Calculated properties

Ti4Sn(100) surface [P21/m, no. 11] by r²SCAN → surface formation energy 1.60 J m-2
Ti8O13 [R-3], (11-23) surface by r²SCAN → surface formation energy 0.80 J m-2
Mn2Ga5(210) surface [P4/mbm, no. 127] by r²SCAN → surface formation energy 0.98 J m-2
NaTi2O4 [Pnma], (001) surface by r²SCAN → surface formation energy 0.84 J m-2
HfZn [Pm-3m], (211) surface by r²SCAN → surface formation energy 2.05 J m-2
CaNi4In6 [I-42m], (211) surface, no spin by r²SCAN → surface formation energy 1.15 J m-2
ThSi2-type YSi2(112) surface [I41/amd, no. 141] by r²SCAN → surface formation energy 0.65 J m-2
Sc3Fe7B2(02-21) surface [R-3m, no. 166] by r²SCAN → surface formation energy 2.34 J m-2